Task: estimate the r2SCAN result for monoclinic InCd$_2$CuS$_4$ (Cm).
Answer: average distance from the Cu site to its 4 nearest neighbors 2.349 angstrom

Task: estimate the r2SCAN result for monoclinic ordered ZrCuSi$_{0.75}$Ge$_{0.25}$ (Pm).
Answer: average distance from the Cu site to its 4 nearest neighbors 2.441 angstrom

Task: estimate the rVV10 result for monoclinic MoCuO$_4$ (C2/c).
Answer: average distance from the Cu site to its 4 nearest neighbors 1.957 angstrom

Task: estimate the r2SCAN+D3(BJ) result for Cu3Ga3Se4Te2 (Cm).
Answer: average distance from the Cu site to its 4 nearest neighbors 2.518 angstrom

Q: What does r2SCAN+rVV10 give for monoclinic ZnCu$_3$Mg$_2$O$_6$ (Pm)?
A: The average distance from the Cu site to its 4 nearest neighbors is 1.980 angstrom.

Task: estimate the PBEsol result for Cs2CuTe2 (C2/m).
Answer: average distance from the Cu site to its 4 nearest neighbors 2.636 angstrom